Simulation summary

Calculations on AgCd [Pm3̄m, cubic] (under 6 GPa) with DFT (r2SCAN) (remark: without LO-TO splitting) yield an ω_max(Γ) of 151 cm-1.
Calculations on CuNi₂Si [Fm3̄m, cubic] (using the LiNi₂Si cell parameters) with r²SCAN+rVV10 yield a magnetic moment of 0.00 μ_B/atom.
With SevenNet-0 (machine-learned potential), we obtain for hexagonal MoP a formation energy per atom of -0.64 eV atom⁻¹.
With GW (G₀W₀@PBE), we obtain for Al2InN3 [P-3m1] a calculated electronic band gap of 3.52 eV.